DFT results

hybrid DFT (HSE06) run on InGaAlAs3 (Imm2), (100) surface, 4.2 Å film finished: ionization energy = 5.61 eV
PBE+D2 run on CdCl2-type NiCl₂, isolated sheet, 2-layer stack finished: ionization energy = 6.47 eV